First-principles data

compound, symmetry, functional, "ρph(77 K) from Ziman's formula (r2SCAN, with any SOC correction) [uOhm cm]"
Hf2PdSb3, No. 115, "the Boltzmann equation for a metal (r²SCAN, scaled by Ziman's formula, with PBEsol's spin-orbit correction)", 8.73
Ba2Rh2Sn, No. 15, "the Boltzmann equation for a metal (r²SCAN, scaled by Ziman's formula, with PBEsol's spin-orbit correction)", 26.92
Sn2Te3, No. 166, "the Boltzmann equation for a metal (r²SCAN, scaled by Ziman's formula, with PBEsol's spin-orbit correction)", 19.26
MgNi2Sb, No. 225, "the Boltzmann equation for a metal (r²SCAN, scaled by Ziman's formula, with PBEsol's spin-orbit correction)", 4.17